Computed values

Crystal	Space group	Functional	Remark	Total-energy difference E − E_I-42d [meV atom⁻¹]
spinel magnesium indium selenide	-	DFT (LDA)	-	-30.23
rhombohedral ZnGeAs2 (zinc germanium diarsenide)	R3m, No. 160	DFT (PBEsol)	doubtful: it includes the strain energy of another functional's geometry	59.32
rhombohedral AgGaO2 (silver gallate)	R3m, No. 160	DFT (LDA)	doubtful: it includes the strain energy of another functional's geometry	-123.0